| Formula | Symmetry | System | Functional | Remark | Result |
|---|---|---|---|---|---|
| hexagonal RuScSi | P-62m | Ga-for-Si substitution (GaSi) (9-fold site), substituted fraction x = 1/9 | r2SCAN meta-GGA | - | cell length a 6.926 Å; cell length c 3.346 Å; average distance from the impurity site to the 9 nearest atoms 2.700 Å; per-atom volume change ΔV/V_0 0.573 % |
| tetragonal Al4CuMo | P4/mmm | - | HSE06 hybrid DFT | doubtful: it includes the strain energy of another functional's geometry | formation energy from the elements 0.10 eV per atom |
| MoSi2C3 | P63mc | neutral C vacancy (next to 4 Si), 48-atom cell, from the pure elements | SOGGA | - | formation enthalpy 1.91 eV |
| monoclinic GaIn2Te3 | C2/m | - | r2SCAN meta-GGA | - | cell volume per atom 28.7 Å³ per atom |
| tetragonal Cu2V | I4/mmm | (110) facet, 8.8-Å-thick slab | HSE06 hybrid DFT | doubtful: it includes the strain energy of another functional's geometry | γ_surf 1.99 J/m² |
| Ca6SbP5 | P31m | - | GGA-PBEsol | - | median optical transition energy 3.411 eV; alloy formation enthalpy from the P-62m parent compounds CaP and CaSb 40.03 meV per atom |
| Co3Pd2CuSe8 | R3m | Pt substituting for Pd (4-fold site), 1 in 4 | GGA-PBEsol | - | D(E) averaged from about 0.4 eV below to about 0.4 eV above E_F 0.472 states/eV per atom |
| orthorhombic Zn2MgO3 | C2221 | (110) facet, 8.6-Å-thick slab | SOGGA | doubtful: it includes the strain energy of another functional's geometry | γ_surf 1.76 J/m² |
| AlTi4Sb | - | (110)-oriented film, ~10 Å thick, indexed on the ordered crystal's axes, outermost Ti replaced by Sc | GGA-PBEsol | - | magnetic moment 0.04 μB per atom |
| VGa2O4 | Imma | neutral O vacancy (next to 2 Ga and 2 V), 28-atom cell | PBEsol+DMFT | - | max. long-lived d moment (PM state) 2.905 μB; largest instantaneous d-shell magnetic moment 2.991 μB |
| tetragonal Ir2NbTiY | I-4m2 | (100) facet, 8.6-Å-thick slab | rev-vdW-DF2 | - | theoretical band gap 0.00 eV |
| MgAuF5 | P-1 | - | HSE06 hybrid DFT | - | theoretical energy gap between occupied and unoccupied states 4.464 eV |
| tetragonal GaNbHf2 | P4/mmm | (110) facet, 7.3-Å-thick slab | r2SCAN meta-GGA | - | ⟨d_NN⟩ 2.873 Å; z_max − z_min of the slab's atomic positions 5.236 Å; minimum atomic pair distance r_min 2.858 Å |
| cubic GaIr2Mn | Fm-3m | Cr-for-Mn substitution (CrMn), substituted fraction x = 1/8 | PBEsol+DMFT | - | max. long-lived d moment (PM state) 3.729 μB; largest instantaneous d-shell magnetic moment 3.868 μB |
| orthorhombic Ca2SrTe3 | Immm | (010) facet, 16.1-Å-thick slab | r2SCAN+D3(BJ)-ATM | - | γ_surf 0.43 J/m² |
| orthorhombic Sn2In2CuAgS8 | Imm2 | neutral S vacancy (VS) (next to 1 Cu, 2 In and 1 Sn), supercell size: 28 atoms, reference: pure elements | GGA-PBEsol | - | formation enthalpy 1.95 eV |
| ZrTi6N7 | I4/mmm | C substituting for N (site 1 of 4), 7.14% C | DFT-LDA | - | D(E) averaged from about 0.4 eV below to about 0.4 eV above E_F 0.411 states/eV per atom |
| Ca4N2ClI | R-3m | As substituting for N, 1 in 8 | MS1 | doubtful: it includes the strain energy of another functional's geometry | substitutional energy 0.39 eV |
| monoclinic TaZr2HfS8 | C2/m | Se-for-S substitution (SeS) (site 3 of 4), substituted fraction x = 1/16 | HSE06+D3(BJ) | - | substitutional energy 0.55 eV |
| monoclinic LiH3O2 | C2/m | P-for-O substitution (PO) (3-fold site), substituted fraction x = 1/16 | HSE06+D3(BJ) | - | theoretical maximum gap around the Fermi energy 2.538 eV; theoretical energy gap between occupied and unoccupied states 2.000 eV; total magnetization of the cell 1 μB; maximum local spin moment 0.114 μB |
| monoclinic ordered GeS0.4Se0.4Te0.2 | Cm | neutral Te-on-Se antisite (TeSe) (site 2 of 2), supercell size: 30 atoms, reference: pure elements | PET-MAD-S 1.6 (machine-learned potential) | doubtful: it relaxed to a cell whose proportions differ from the given one's by over 8% | formation enthalpy 0.36 eV |
| cubic ordered Hf0.75Ti0.25O2 | P-43m | - | TM | - | theoretical maximum gap around the Fermi energy 3.581 eV; theoretical energy gap between occupied and unoccupied states 3.581 eV |
| hexagonal SnRhLa | P-62m | (10-10) facet, 6.4-Å-thick slab | r2SCAN+SOC | - | work function φ 2.45 eV |
| monoclinic ordered Mn2Ga0.5Al2.5 | C2/m | (100) facet, 11.8-Å-thick slab | WC | - | D(E) averaged from about 0.2 eV below to about 0.2 eV above E_F 0.729 states/eV per atom; spin polarization P close to the Fermi level -18.38 %; maximum local spin moment 3.678 μB |
| rhombohedral LaCsSTe | R3m | - | TASK | - | theoretical band gap 2.95 eV |
| rhombohedral HNiOCl | R3m | (010) facet, 6.5-Å-thick slab | GGA-PBEsol | - | theoretical band gap 0.48 eV |
| Ti3Mo3Al2 | R32 | - | TM | doubtful: it includes the strain energy of another functional's geometry | formation energy from the elements -0.26 eV per atom |
| tetragonal AuPd5As | P4/mmm | neutral Au vacancy (VAu), 28-atom host supercell | optB88-vdW | - | D(E) averaged from about 0.4 eV below to about 0.4 eV above E_F 0.646 states/eV per atom |
| orthorhombic IrBaS2 | Cmcm | - | mBEEF | - | theoretical band gap 0.00 eV |
| rhombohedral Co9WTi2 | R3m | - | MS-PBEl | - | D(E) averaged from about 0.4 eV below to about 0.4 eV above E_F 0.830 states/eV per atom |
| trigonal Co3Nb | P3m1 | neutral Co vacancy (VCo) (site 2 of 5), 36-atom host supercell | r2SCAN meta-GGA | not the ground state | D(E) averaged from about 0.4 eV below to about 0.4 eV above E_F 1.114 states/eV per atom; spin polarization P close to the Fermi level -29.18 %; total magnetization of the cell 42.13 μB; maximum local spin moment 1.804 μB |
| monoclinic Cd6S5Te | C2 | (100) facet, 12.6-Å-thick slab | WC | doubtful: it includes the strain energy of another functional's geometry | γ_surf 0.46 J/m² |